DFT results

gaseous InCl(OH)2, name: chlorodihydroxoindium
functional: ωB97M-V//ωB97X-D3(BJ)
remark: not checked against measurements
vertical ionization energy: 11.58 eV
adiabatic ionization energy: 10.44 eV
vertical electron affinity: 0.57 eV
adiabatic electron affinity: 1.71 eV
anion vertical detachment energy: 2.90 eV

gaseous MoH(CO)2, name: dicarbonylhydridomolybdenum
functional: r²SCAN-D4//ωB97X-D3(BJ)
remark: not checked against measurements
vertical ionization energy: 7.93 eV
vertical electron affinity: 1.27 eV

gaseous AlMe2(NMe3), name: dimethyl(trimethylamine)aluminium
functional: r²SCAN-D4//ωB97X-D3(BJ)
remark: not checked against measurements
vertical ionization energy: 5.74 eV
adiabatic ionization energy: 4.76 eV
adiabatic electron affinity: -0.01 eV
anion vertical detachment energy: 0.54 eV

gaseous YI3, name: yttrium triiodide
functional: CCSD(T)//ωB97X-D3(BJ)
remark: not checked against measurements
vertical ionization energy: 9.58 eV
adiabatic ionization energy: 9.11 eV
adiabatic electron affinity: 1.87 eV

gaseous GeCl2(NEt2), name: dichloro(diethylamido)germanium
functional: PBE0-D3(BJ)//ωB97X-D3(BJ)
remark: not checked against measurements
vertical ionization energy: 7.98 eV
vertical electron affinity: 1.98 eV
adiabatic electron affinity: 2.88 eV
anion vertical detachment energy: 3.58 eV

gaseous WF6(NMe3), name: hexafluoro(trimethylamine)tungsten
functional: r²SCAN-D4//ωB97X-D3(BJ)
remark: not checked against measurements
vertical ionization energy: 10.82 eV
adiabatic ionization energy (the cation is in loosely held pieces): 7.71 eV
vertical electron affinity: 1.21 eV
adiabatic electron affinity (the anion is in loosely held pieces): 2.37 eV
anion vertical detachment energy (the anion is in loosely held pieces): 3.15 eV

gaseous SiH3Et, name: ethylsilane
functional: ωB97M-V//ωB97X-D3(BJ)
remark: not checked against measurements
vertical ionization energy: 10.85 eV
adiabatic ionization energy: 9.73 eV

gaseous MoOCl(NEtMe), name: chloro(ethylmethylamido)oxomolybdenum
functional: r²SCAN-D4//ωB97X-D3(BJ)
remark: not checked against measurements; a ground state's spin is unsure
vertical ionization energy: 7.46 eV
adiabatic ionization energy: 7.11 eV
vertical electron affinity: 0.98 eV
adiabatic electron affinity: 1.14 eV

gaseous PtCl2(CO), name: carbonyldichloroplatinum
functional: B2GP-PLYP-D3(BJ)//ωB97X-D3(BJ)
remark: not checked against measurements
vertical ionization energy: 9.86 eV
adiabatic ionization energy: 9.78 eV
vertical electron affinity: 2.51 eV
adiabatic electron affinity: 3.21 eV
anion vertical detachment energy: 3.74 eV

gaseous AlMe(NMe2)2, name: bis(dimethylamido)(methyl)aluminium
functional: B2GP-PLYP-D3(BJ)//ωB97X-D3(BJ)
vertical ionization energy: 7.72 eV

gaseous SiF4(NMe3), name: tetrafluoro(trimethylamine)silicon
functional: B2GP-PLYP-D3(BJ)//ωB97X-D3(BJ)
remark: not checked against measurements
vertical ionization energy: 11.25 eV
adiabatic ionization energy (the cation is in loosely held pieces): 8.04 eV

gaseous SiPhF3, name: trifluoro(phenyl)silane
functional: B2GP-PLYP-D3(BJ)//ωB97X-D3(BJ)
remark: not checked against measurements
vertical ionization energy: 9.83 eV
adiabatic ionization energy: 9.51 eV

gaseous TiF2(OH), name: difluoro(hydroxo)titanium
functional: CCSD(T)//ωB97X-D3(BJ)
remark: not checked against measurements; a large triples correction
vertical ionization energy: 8.96 eV

gaseous ZnH(SiMe3), name: hydrido(trimethylsilyl)zinc
functional: PBE0-D3(BJ)//ωB97X-D3(BJ)
remark: not checked against measurements
vertical ionization energy: 8.40 eV
adiabatic ionization energy: 7.81 eV

gaseous OsOF2, name: difluorooxoosmium
functional: CCSD(T)//ωB97X-D3(BJ)
remark: not checked against measurements
vertical ionization energy: 10.04 eV
adiabatic ionization energy: 9.90 eV
vertical electron affinity: 1.57 eV
adiabatic electron affinity: 2.32 eV
anion vertical detachment energy: 3.00 eV

gaseous SnMe3(O2CH), name: (formato)trimethyltin
functional: r²SCAN-D4//ωB97X-D3(BJ)
remark: not checked against measurements
vertical ionization energy: 9.27 eV
adiabatic ionization energy: 8.33 eV
adiabatic electron affinity (the anion is rearranged): 0.21 eV
anion vertical detachment energy (the anion is rearranged): 1.93 eV